First-principles data

At the HSE06 (partly with r2SCAN force constants) + T-matrix and Boltzmann transport level, Pt_Zn in zincite (zinc(II) oxide) (charge 0, 2 unpaired electrons, off-site Pt relaxation, defect density 1×10^20 cm^-3) (remark: the same calculation in r2SCAN missed its lab check; leaves out scattering by the defect's spin or reorientation; the longest shear waves are probably too slow) shows an average phonon-defect scattering rate at 0.5 THz due to the mass difference only of 0.046 ns⁻¹ and an average phonon-defect scattering rate at 1 THz due to the mass difference only of 0.90 ns⁻¹.
At the r2SCAN + T-matrix and Boltzmann transport level, Pd_Ga in β-gallia (octahedral Ga site, +1 charge state, free-carrier scattering neglected, defect concentration 1×10²⁰ cm⁻³) (remark: this method missed its lab check on dopants that give free carriers) shows an average phonon-defect scattering rate at 1.5 THz due to the mass difference only of 0.14 ns⁻¹, an average phonon-defect scattering rate at 2 THz due to the mass difference only of 0.57 ns⁻¹, an average phonon-defect scattering rate at 3 THz due to the mass difference only of 4.4 ns⁻¹, an average phonon-defect scattering rate at 4 THz due to the mass difference only of 17 ns⁻¹ and an average phonon-defect scattering rate at 6 THz due to the mass difference only of 11 ns⁻¹.
At the PBEsol (partly with r2SCAN force constants) + T-matrix and Boltzmann transport level, P_O in monoclinic hafnium dioxide (1×10²⁰ cm⁻³ defects of net charge -1, phosphorus shifted from the triply coordinated oxygen position on relaxation, scattering by free electrons and holes omitted) (remark: the same calculation in r2SCAN missed its lab check on dopants that give free carriers; the host's anharmonic force constants fit less well than usual) shows an average phonon-defect scattering rate at 1.5 THz due to the mass difference only of 0.0098 ns⁻¹, an average phonon-defect scattering rate at 2 THz due to the mass difference only of 0.031 ns⁻¹, an average phonon-defect scattering rate at 3 THz due to the mass difference only of 0.27 ns⁻¹, an average phonon-defect scattering rate at 4 THz due to the mass difference only of 2.7 ns⁻¹, an average phonon-defect scattering rate at 6 THz due to the mass difference only of 15 ns⁻¹ and an average phonon-defect scattering rate at 8 THz due to the mass difference only of 28 ns⁻¹.